First-principles data

compound, system, method, remark, stable charge across the gap of bixbyite In2O3 [e]
near-interface In vacancy with 3 incorporated H atoms in an amorphous Al2O3/bixbyite In2O3(001) stack, at a depth of 3.7 Å from interface 1 in bixbyite In2O3, TASK, one site in one model; shallow levels aren't counted, 0.00